Simulation summary

We ran G₀W₀@r²SCAN on beta-HgCrO₄ and found that its calculated band gap by G0W0 is 2.98 eV.